## amorphous SiO2 sandwiched between TiN(001) electrodes with 1.7 additional O atoms/nm², Si atom (bonded to 2 O at 1.66 to 1.75 Å, 1 N at 1.90 Å and 1 Ti at 2.57 Å; 3.4 Å from the defect's centre; 2.0 Å into the amorphous SiO2 from the electrode's outer plane) at F on O's site (2.0 Å into the amorphous SiO2 from the electrode's outer plane) in a stack
LAK ΔSCF on r²SCAN geometries results
remark: atoms' shifts narrowly missed their lab check; one small model of the interface; the oxide's binding energies are probably too high
Fermi-level-referenced Si 2p binding energy (calibrated with one measured line): 101.64 eV

## m-HfO2(010) between Pt(111) electrodes, added Si atom (bonded to 5 O at 1.68 to 1.79 Å; 3.2 Å into the monoclinic HfO2(010) from the electrode's outer plane) at Si on Hf's site (3.2 Å into the monoclinic HfO2(010) from the electrode's outer plane) in a stack
LAK ΔSCF on r²SCAN geometries results
remark: atoms' shifts narrowly missed their lab check; one small model of the interface; atoms move off their sites; the oxide's binding energies are probably too high
Fermi-level-referenced Si 2p binding energy (calibrated with one measured line): 102.54 eV